Task: estimate the r²SCAN+SOC result for p-type carriers in N2OZr2 in P1, triclinic.
Answer: Seebeck coefficient at 300 K (doping 1e+18 per cm³) 610 μV/K, Seebeck coefficient at 300 K (doping 1e+19 per cm³) 412 μV/K, Seebeck coefficient at 300 K (doping 1e+20 per cm³) 221 μV/K and Seebeck coefficient at 300 K (doping 1e+21 per cm³) 59 μV/K

Q: What does HSE06+SOC give for electrons in Nb2O5 in C2?
A: The Seebeck coefficient at 900 K (doping 1e+18 per cm³) is -744 μV/K, the Seebeck coefficient at 900 K (doping 1e+19 per cm³) is -546 μV/K, the Seebeck coefficient at 900 K (doping 1e+20 per cm³) is -350 μV/K and the Seebeck coefficient at 900 K (doping 1e+21 per cm³) is -172 μV/K.

Task: estimate the HSE06+SOC result for CB electrons in ReO3-type O3W.
Answer: Seebeck coefficient at 300 K (doping 1e+18 per cm³) -414 μV/K, Seebeck coefficient at 300 K (doping 1e+19 per cm³) -226 μV/K, Seebeck coefficient at 300 K (doping 1e+20 per cm³) -107 μV/K and Seebeck coefficient at 300 K (doping 1e+21 per cm³) -43 μV/K

Q: What does r2SCAN give for BaGdZn3GaO7 in P63mc?
A: The nearest neighbours (Ga–O) is 1.84 Å, the nearest neighbours (Zn–O) is 1.92 Å, the nearest neighbours (Gd–O) is 2.27 Å and the nearest neighbours (Ba–O) is 2.80 Å.

Task: estimate the r²SCAN+U result for CrMn2O6Ta in R3, rhombohedral.
Answer: rms displacement along one axis at 0 K (Mn) 0.045 Å, rms displacement along one axis at 0 K (Cr) 0.035 Å, rms displacement along one axis at 0 K (Ta) 0.027 Å and rms displacement along one axis at 0 K (O) 0.055 Å

Q: What does r2SCAN give for L12 Rh3Sc?
A: The mean on site force constant (Sc) is 118 N/m and the mean on site force constant (Rh) is 146 N/m.

Task: estimate the r²SCAN+SOC result for Cu2ZnSnSeS3 in P1 (remark: The undoped crystal's own electrons and holes change the coefficient by 10 μV/K or more up to 10¹⁹ per cm³ at 600 K and up to 10¹⁹ at 900 K, and the second set's often at heavier doping and lower temperature too. Those values, of which some even have their sign reversed, hang on the gap, and on giving electrons and holes the same relaxation time. r2SCAN usually makes a gap too narrow. HSE06 gives these bands a gap of 1.16 eV).
Answer: undoped conductivity over relaxation time (third, 300 K) 0.00083 ×10¹⁸ per Ω m s, undoped conductivity over relaxation time (third, 600 K) 0.10 ×10¹⁸ per Ω m s and undoped conductivity over relaxation time (third, 900 K) 0.60 ×10¹⁸ per Ω m s

Task: estimate the r²SCAN+rVV10 result for As2La in P21/c, monoclinic.
Answer: rms displacement at 298 K (La, a) 0.079 Å, rms displacement at 298 K (La, b) 0.082 Å, rms displacement at 298 K (La, c) 0.080 Å, rms displacement at 298 K (As, a) 0.090 Å, rms displacement at 298 K (As, b) 0.088 Å and rms displacement at 298 K (As, c) 0.087 Å

Q: What does r²SCAN+SOC give for Ge3Se2S in C2/m (remark: The undoped crystal's own electrons and holes change the coefficient by 10 μV/K or more up to 10¹⁸ per cm³ at 300 K, up to 10¹⁹ at 600 K and up to 10¹⁹ at 900 K, and the second set's often at heavier doping and lower temperature too. Those values hang on the gap, and on giving electrons and holes the same relaxation time. r2SCAN can close a real gap. HSE06 gives these bands a gap of 0.15 eV)?
A: The undoped carriers of each sign (300 K) is 9.8e+17 per cm³, the undoped carriers of each sign (600 K) is 5.3e+18 per cm³ and the undoped carriers of each sign (900 K) is 1.6e+19 per cm³.

Task: estimate the r²SCAN+U result for MgV4O10 in Amm2.
Answer: volume 13 Å³ per atom

Task: estimate the r2SCAN result for CaO6P2Rb2 in R-3m, rhombohedral.
Answer: mean on site force constant (Rb) 46 N/m, mean on site force constant (Ca) 135 N/m, mean on site force constant (P) 910 N/m and mean on site force constant (O) 305 N/m

Task: estimate the r²SCAN+U result for MoO6Y3 in R-3, rhombohedral (remark: without LO-TO splitting).
Answer: top optical phonon 634 cm⁻¹